DFT results

Al4InSc3N8 [Pm, no. 6], neutral vacant nitrogen site (site 2 of 8), 48-atom cell | HLE16 | total spin magnetic moment of the cell: 0.996 μ_B | largest atomic spin magnetic moment: 0.231 μ_B
MnLa4OS6 [P6_3mc, no. 186], neutral vacant sulfur site (3-fold site), 24-atom cell | DFT (r2SCAN) (remark: not the ground state) | total spin magnetic moment of the cell: 10 μ_B | largest atomic spin magnetic moment: 4.360 μ_B
3R-InAgO2, rhenium-for-silver substitution, 1 in 7 | r2SCAN+rVV10 | total spin magnetic moment of the cell: 4.074 μ_B
orthorhombic SnCd2O4, chromium-for-tin substitution, 1 in 4 | PBEsol+U | total spin magnetic moment of the cell: 2 μ_B | largest atomic spin magnetic moment: 2.161 μ_B
TaBa3NaO6 [R-3c, no. 167], zirconium-for-tantalum substitution, 1 in 4 | DFT-PBEsol | total spin magnetic moment of the cell: 0.999 μ_B | largest atomic spin magnetic moment: 0.080 μ_B
cubic SnBaO3 [Pm-3m, no. 221], gallium-for-tin substitution, 1 in 8 | DFT (r2SCAN) (remark: doubtful) | total spin magnetic moment of the cell: 0.331 μ_B | largest atomic spin magnetic moment: 0.032 μ_B
CsAsH [C2/m, no. 12], silicon-for-arsenic substitution, 1 in 12 | DFT-PBEsol | total spin magnetic moment of the cell: 1 μ_B | largest atomic spin magnetic moment: 0.056 μ_B
Ca2K2PAs [P4mm, no. 99], germanium-for-arsenic substitution, 1 in 4 | rMGGAC | total spin magnetic moment of the cell: 1 μ_B | largest atomic spin magnetic moment: 0.271 μ_B
Pb2Sn4Se5Te [P3m1], In substituting for Sn (site 2 of 4), 1 in 12 | r2SCAN+rVV10 (remark: doubtful: the moment doesn't fit the electron count, so bands are partly filled on this k-mesh) | total spin magnetic moment of the cell: 0.755 μ_B | largest atomic spin magnetic moment: 0.163 μ_B
GaMn2InO6 [R3, no. 146], germanium-for-gallium substitution, 1 in 4 | DFT-PBEsol | total spin magnetic moment of the cell: 33 μ_B | largest atomic spin magnetic moment: 3.918 μ_B
c-In2O3, ruthenium-for-indium substitution (site 1 of 2), 1 in 16 | TM | total spin magnetic moment of the cell: 1.073 μ_B | largest atomic spin magnetic moment: 0.906 μ_B
InFeB2O6 [R-3], Zn substituting for In, 1 in 4 | r2SCAN+rVV10 (remark: not the ground state) | total spin magnetic moment of the cell: 19 μ_B | largest atomic spin magnetic moment: 4.103 μ_B